First-principles data

r2SCANh run on Ga15CdCu16Se16S15I (space group No. 1) finished: net magnetic moment = 0.00 μB per atom
DFT-r2SCAN run on CrB-type tantalum monoboride(111) (remark: on (111), nearest to B and Ta) finished: barrier to splitting adsorbed NH3 in r2SCAN = 1.03 eV, transition-state energy for splitting NH3 in r2SCAN = -0.35 eV, energy of NH3's fragments side by side in r2SCAN = -1.50 eV
DFT-r2SCAN run on β-diniobium carbide finished: bulk modulus = 251 GPa
DFT-HSE06 run on RhGa3O6 (space group No. 14) finished: calculated least direct gap = 3.37 eV
DFT-r2SCAN run on α-zinc silicate finished: bulk modulus = 138 GPa
DFT-HSE06 run on WSr2O5 (space group No. 14) finished: formation energy = -2.66 eV per atom
r2SCAN-L run on distrontium germanide (space group No. 225) finished: net magnetic moment = 0.00 μB per atom
DFT-HSE06 run on Sn2Ca5As6 (space group No. 55) finished: calculated band gap = 0.53 eV
DFT-r2SCAN run on CuNb3(104) (space group No. 129) finished: surface energy = 2.22 J/m²
DFT-r2SCAN run on Cu3AgO4(001) (space group No. 10) finished: work function = 5.67 eV
DFT-r2SCAN run on Al2MoO6 (space group P42/mnm), (110) surface finished: surface energy = 0.80 J/m²
r2SCAN+rVV10 run on GaMg2NaTe4 (space group No. 12) finished: density = 4.05 g/cm³, energy above competing phases = 72 meV/atom, cohesive energy = 3.02 eV/atom